{"compound": "WCl6 on clean W(110)", "system": "coverage 0.88 per nm², reacted: split into WCl4 (on W) and 2 × Cl (on W), 2 W-Cl bonds opened", "method": "r²SCAN+rVV10", "ΔE_c,nl on adsorption (nonlocal dispersion term) [eV]": -1.16}